We ran r²SCAN on an O atom (bonded to 3 Zn; 2.89 Å from the defect) at an O vacancy holding one H (charge +1; as H on metal; the missing O was bonded to 2 Ga and 2 Zn; nearest metals Ga at 1.8 Å, Zn at 2.1 Å, Ga at 2.4 Å, Zn at 2.6 Å and Ga at 3.4 Å) in amorphous gallium-zinc oxide (2:1 Ga:Zn) (remark: such values missed their lab check; a learned potential made the glass) and found that its quadrupole coupling C_Q of ¹⁷O is 5.02 MHz and its field-gradient asymmetry η is 0.22. When a nearest-neighbor Ag$_{\mathrm{Si}}$–H$_{\mathrm{i}}$ pair in diamond cubic silicon [Fd$\bar{3}$m] (M$_{tot}$ = 1 μ_B at q = +1, M$_{tot}$ = 2 μ_B at q = 0) is calculated with DD-r2SCAN (remark: the spin is unsure; such values missed their lab check), the relaxation energy (charge +1, from the geometry of charge 0) is 0.10 eV, the Huang Rhys factor (charge +1, from the geometry of charge 0) is 6.8, the effective phonon energy (charge +1, along the +1/0 configuration coordinate) is 14 meV, the relaxation energy (charge 0, from the geometry of charge +1) is 0.10 eV, the Huang Rhys factor (charge 0, from the geometry of charge +1) is 7.2 and the effective phonon energy (charge 0, along the +1/0 configuration coordinate) is 15 meV. When an O atom (bonded to 1 In and 3 Zn at 1.97 to 2.22 Å) in amorphous indium-zinc oxide (1:3 In:Zn) (undefected host, quenched structure no. 1) is calculated with HSE06 on r2SCAN geometries (remark: such values missed their lab check; a learned potential made the glass), the quadrupole coupling C_Q of ¹⁷O is 2.72 MHz. We ran harmonic transition-state theory on optB88-vdW//rev-vdW-DF2 on the reaction Ru(Me-amd)2(CO)2* → Ru(Me-amd)2(CO)* + CO* on Ru(0001) precovered with 10.1 H per nm² (1.59 nm² cell, Me-amd: N,N'-dimethylacetamidinate) (remark: the same calculation in rev-vdW-DF2 missed its lab check on clean surfaces' barriers; the search may have missed a lower arrangement of the layer; may be too fast, as any rise to the separated fragments isn't counted) and found that its log10 of the forward rate constant in s⁻¹ (200 °C) is 10.0, its log10 of the forward rate constant in s⁻¹ (300 °C) is 10.4 and its log10 of the forward rate constant in s⁻¹ (400 °C) is 10.7. We ran optB88-vdW//rev-vdW-DF2 on B–H bond cleavage in adsorbed BH on Ir(111), leaving B* and H* (remark: not checked against measurements) and found that its reaction energy (each species adsorbed separately) is 0.29 eV. We ran B2GP-PLYP-D3(BJ)//ωB97X-D3(BJ) on the gas-phase dissociative ionization e⁻ + Zn(OSiMe3)2 → Zn(OSiMe3) + OSiMe3⁺ (rearranged) + 2 e⁻ (remark: not checked against measurements) and found that its thermochemical threshold energy at 0 K is 10.41 eV. We ran RPBE//rev-vdW-DF2 on CH$_2$NH* dissociation into CH$_2$* + NH* on ScSi(010) with a mixed Sc/Si termination (c < a < b) (remark: the program warned about an electronic state) and found that its activation barrier from the adsorbed reactant is 1.69 eV and its energy of the transition state relative to the gas-phase reactant is 0.55 eV. We ran r²SCAN on an In atom (bonded to 6 O; 3.52 Å from the defect) at interstitial H (charge -1; as H on metal; nearest metals Zn at 1.7 Å, Zn at 1.7 Å, Ga at 2.2 Å, In at 2.8 Å and In at 3.0 Å) in InGaZnO$_4$ (amorphous) (remark: not checked against measurements; a learned potential made the glass; usually not the lowest form at this charge; without the cell's charged background, about 0.2 eV higher per unit of positive charge; with the core hole its sign may differ) and found that its initial-state In 1s binding-energy shift (relative to its element's mean in the defect-free film) is -0.34 eV and its initial-state In 1s binding-energy shift (relative to the same atom without the defect) is -0.23 eV. We ran PBEsol + Boltzmann transport with a constant relaxation time on Ti$_3$SiC$_2$ (titanium silicocarbide) [P6$_3$/mmc] (structure optimized with r2SCAN) (remark: the same calculation in r2SCAN missed its lab check on Hall coefficients for a constant mean free path) and found that its ordinary weak-field Hall coefficient at 295 K (negative if electron-like) (field along a) is -7.33 ×10⁻¹⁰ m³/C, its ordinary weak-field Hall coefficient at 295 K (negative if electron-like) (field along c) is 0.414 ×10⁻¹⁰ m³/C and its ordinary weak-field Hall coefficient at 295 K (negative if electron-like) (averaged over directions) is -4.75 ×10⁻¹⁰ m³/C. We ran PBE0-D3(BJ)//ωB97X-D3(BJ) on gaseous SO2 (name: sulfur dioxide) (remark: not checked against measurements) and found that its adiabatic ionization energy is 12.21 eV, its vertical electron affinity is 0.94 eV and its anion vertical detachment energy is 1.60 eV. We ran ωB97M-V//PBE0-D3(BJ) on the gas-phase reaction FeCp2 + H2O → FeCp(OH) + CpH (remark: not checked against measurements; unsure, as CCSD(T) disagrees; spin-contaminated; the products need a change of spin; the barrier from the reactants' complex may be much higher) and found that its activation enthalpy at 298 K (one step, from separated reactants) is 194.8 kJ/mol, its Gibbs energy of activation at 298 K and 1 bar (one step, from separated reactants) is 227 kJ/mol, its Gibbs energy of activation at 500 K and 1 bar (one step, from separated reactants) is 251 kJ/mol and its Gibbs energy of activation at 700 K and 1 bar (one step, from separated reactants) is 274 kJ/mol. When AsH3 adsorbed on amorphous SiO2 with 4.1 OH per nm² (1.45 nm² cell, gas at 10 Pa) is calculated with transition-state theory on r2SCAN+rVV10 (remark: not checked against measurements; one patch of a glass that a learned potential made; the slab has a lower form), the log10 of the equilibrium fractional coverage by the intact molecule, ignoring reactions (250 °C) is -7.3.